Calculated properties

| Formula | Space group | Case | Method | Remark | Result | measured |
|---|---|---|---|---|---|---|
| Ti2MoAlC2 | P3m1 | - | LDA | doubtful: it includes the strain energy of another functional's geometry | formation energy from the elements -0.68 eV atom⁻¹ | - |
| Nb-Pd compound Nb3Pd | Pm-3n | - | TPSS | - | formation energy from the elements -0.15 eV atom⁻¹ | - |
| Mg-Zr-Ir-Al compound MgZrIrAl | F-43m | - | PBEsol | - | volume per atom 16.3 A^3/atom | - |
| α-B | - | (0001) biaxial strain, ε = +1.2% | HSE06 | - | theoretical band gap Eg 2.32 eV | unstrained B (phase not stated): band gap 1.56 eV (indirect, extrapolated to 0 K, optical absorption) |